| Compound | Space group | Functional | Remark | Result |
|---|---|---|---|---|
| Sn2SSe | Pmn21 | r²SCAN+rVV10 | - | V/N 25.9 Å³/atom |
| SbGaAs2 | Pm | PET-OMAD-S (machine-learned potential) | without LO-TO splitting | highest-frequency Γ mode without LO–TO splitting 258 cm⁻¹ |